Computed values

Calculations on tetragonal rubidium tetrafluoroaluminate in P4/mmm with DFT-PBE yield a relative energy vs. the P4/mbm polymorph of 0.81 meV per atom. Calculations on γ′-AlPt₃ with PET-OMat-S (machine-learned potential) yield a relative energy vs. the P4/mbm polymorph of 7.96 meV per atom.